crystal	system	theory	remark	silicon doping energy ΔE for film + SiO2 (α-cristobalite) → doped film + HfO$_{2}$ (monoclinic) [eV per Si]
a free-standing (111) film of 6 cation layers cut from polar orthorhombic (Pca21) HfO2	polar axis c, with 1 × (OH⁻ added on the positive face and H⁺ added on the negative face), doped with 1 Si for Hf per 45 Å² cell, dopants in the middle layers	r²SCAN+rVV10	not checked against measurements	2.210